CsLuS2 in P6_3/mmc, #194
functional: r2SCAN+rVV10 shifted to the HSE06 gap
refractive index at long wavelengths: 2.20
electronic permittivity: 4.83
refractive index at 589 nm: 2.29
birefringence at long wavelengths: 0.042
birefringence at 589 nm: 0.051
Abbe number: 17